Calculated properties

r²SCAN+D3(BJ) predicts that Sb2Ga2STeSe4 (Cm) has a crystal density of 5.597 g/cm^3, a mean nearest-neighbor separation of 2.611 Å, a lattice parameter a of 20.03 Å, a b of 3.789 Å, a cell parameter along the c axis of 7.023 Å and a lattice angle β of the conventional cell of 107.1 deg. PET-OMat-S (machine-learned potential) gives a neutral zirconium-site vacancy (3-fold site) in Zr3InN2 (P6_3/mmc) (vs. pure elements, 36 atoms/cell) a formation energy E_f of 2.43 eV. r2SCAN gives the (110) face of AgCu4 (P4/mmm) (7.6 Å thin film) a D(E) averaged from about 0.2 eV below to about 0.2 eV above E_F of 0.321 states/eV per atom. rSCAN predicts that the (100) surface of SrS3 (Aea2) (13.5 Å film) has an E_vac − E_CBM of 3.27 eV. AM05 gives an indium atom occupying a vanadium lattice site in BaVF6 (R-3m) (doped with 12.5% indium) a net μ_spin per cell of 6 Bohr magnetons and a max. atomic spin moment m_s of 0.804 Bohr magnetons. r²SCAN+rVV10 gives an indium atom occupying a tin lattice site in perovskite strontium stannate (Pnma) (doped with 25% indium) a net μ_spin per cell of 0.939 Bohr magnetons and a max. atomic spin moment m_s of 0.114 Bohr magnetons. DD-r²SCANH predicts that a phosphorus atom occupying a tellurium lattice site in Cd2HgS2Te (I-4m2) (1 out of 5) has a theoretical largest spacing between adjacent energy levels near the Fermi level of 0.483 eV and a max. atomic spin moment m_s of 0.150 Bohr magnetons. r²SCAN+rVV10 gives a lead atom occupying a germanium lattice site in GeSb4Se4 (P-3m1) (1 out of 4) a lattice parameter a of 4.110 Å, a ⟨d_NN⟩ (dopant site, 6-fold coordination) of 2.985 Å and a ΔV_atom/V_atom of 1.411 %.